First-principles data

| crystal | space group | theory | result |
|---|---|---|---|
| LaScIn2N4 | C2/m | PET-OMat-S+D3(BJ) (machine-learned potential) | energy of formation -0.80 eV/atom |
| InAsSb2Se2Te4 | Pm | rVV10 | lowest optical phonon at the zone centre (negative if imaginary) -46.85 cm⁻¹ |